C$_{16}$H$_{10}$ZnN$_{4}$S$_{4}$ (C2, no. 5) by MACE-MPA-0+D3(BJ) (machine-learned potential) (remark: doubtful: it relaxed to a cell whose proportions differ from the given one's by over 8%) -> formation energy -0.04 eV/atom
BaSeI (Immm, no. 71) by DFT (PBEsol) -> formation energy -1.70 eV/atom
intermetallic Pd$_{8}$Li (I4/mmm, no. 139) by vdW-DF3-opt1 -> volume 14.5 Å³/atom
Ni2ZrTi (C2/m), at 2.5 GPa by DFT (PBEsol) -> density of states within about 0.2 eV of the Fermi level 0.681 states/eV per atom
MgZn3Te4 (P3m1) by vdW-DF-cx -> formation energy -0.41 eV/atom
Mo4Cr3WMn4Ga4 (P-43m), on the lattice of Mo4Cr3WMn4Al4 by DFT (PBEsol) -> density of states within about 0.4 eV of the Fermi level 0.814 states/eV per atom, spin polarisation near the Fermi level -44.10 %, largest spin moment on one atom 1.302 μB
ordered Mg$_{0.5}$Cd$_{0.5}$SiAs$_{2}$ (Ama2, no. 40) by PET-MAD-S 1.6 (machine-learned potential) -> bulk modulus 58 GPa
intermetallic Mn$_{2}$CuAu$_{3}$ (Cmmm, no. 65) by mTASK -> density of states within about 0.4 eV of the Fermi level 0.299 states/eV per atom, largest spin moment on one atom 4.430 μB
intermetallic Rh$_{8}$Co (I4/mmm, no. 139), pressurized to 6 GPa by DFT (PBEsol) -> volume 13.0 Å³/atom
intermetallic LaPdCuLi (R3m, no. 160) by PET-OMat-S (machine-learned potential) -> volume 20.3 Å³/atom
intermetallic RuIr$_{2}$Co$_{2}$ (P$\bar{3}$m1, no. 164), parallel spin configuration by PBEsol+SOC -> net magnetic moment 0.64 μB/atom
ordered Ba$_{0.5}$Sr$_{0.5}$CoO$_{3}$ (P4/mmm, no. 123), starting from the P4/m structure by AM05 -> calculated band gap 0.00 eV
lanthanum metal (Im$\bar{3}$m, no. 229), pressurized to 2 GPa by hybrid DFT (HSE06) -> density of states within about 0.2 eV of the Fermi level 2.393 states/eV per atom, mean Fermi velocity 3.424 10⁵ m/s, elastic constant C11 -35.20 GPa, elastic constant C12 61.70 GPa, elastic constant C44 -3.13 GPa; vs experimental value: La (bcc, Im-3m) at ambient pressure: C44 10 GPa (bcc phase, stabilised by temperature)
Co3PdSe4S4 (C2/m) by r2SCAN+rVV10 -> density 5.952 g/cm³, mean distance to the nearest neighbour 2.288 Å, lattice constant a 9.696 Å, lattice constant b 6.966 Å, lattice constant c 7.602 Å, β of the conventional cell 127.8 °
strontium scandium gold oxide (Sr$_{2}$ScAuO$_{6}$) (Fm$\bar{3}$m, no. 225) by SCAN -> calculated smallest direct gap 2.130 eV
Li5AgS4 (C2/m) by TM -> onset of strong absorption (10 per μm) 1.086 eV, reflectance at 589 nm 25.94 %, refractive index at 589 nm 1.778, extinction coefficient at 589 nm 1.373, refractive index at 193 nm 2.159, extinction coefficient at 193 nm 0.972
ZnInGaSnN$_{4}$ (Aem2, no. 39), ordered Cm structure with 100% unlike-atom pairs by AM05 (remark: doubtful: it includes the strain energy of another functional's geometry) -> energy relative to the Pm order -39.87 meV/atom
hafnium tin vanadium selenide (Hf$_{2}$SnV$_{2}$Se$_{10}$) (P$\bar{3}$m1, no. 164) by rVV10 -> density of states within about 0.4 eV of the Fermi level 0.450 states/eV per atom, spin polarisation near the Fermi level 68.77 %, largest spin moment on one atom 1.341 μB, magnetocrystalline anisotropy (positive for an easy axis) -0.080 meV/atom, magnetocrystalline anisotropy per volume (positive for an easy axis) -0.525 MJ/m³, orbital moment of the most magnetic element -0.029 μB
Al$_{6}$N$_{4}$PAs (P3m1, no. 156) by DFT (PBEsol) (remark: without LO-TO splitting) -> highest zone-center phonon frequency 765 cm-1
intermetallic Mo$_{2}$CoAg (Pmm2, no. 25) by r2SCAN-L -> density of states within about 0.2 eV of the Fermi level 0.884 states/eV per atom, mean Fermi velocity 3.122 10⁵ m/s
La3Ni4Ga2 (C2/m) by DFT (r2SCAN) -> density of states within about 0.2 eV of the Fermi level 0.752 states/eV per atom
strontium hydride fluoride (P4/nmm, no. 129) by hybrid DFT (HSE06) -> calculated band gap 3.99 eV
aluminium antimonide (Cmcm, no. 63) by DFT (PBEsol) -> lattice constant a 5.609 Å, lattice constant b 6.318 Å, lattice constant c 5.190 Å, density 5.372 g/cm³, mean distance to the nearest neighbour 2.804 Å; vs experimental value: AlSb (F-43m): density 4.26 g/cm³ (300 K)
titanium ruthenium nickel silicide (Ti$_{2}$RuNi$_{2}$Si$_{5}$) (P4/mmm, no. 123) by hybrid DFT (HSE06) -> density of states within about 0.4 eV of the Fermi level 0.352 states/eV per atom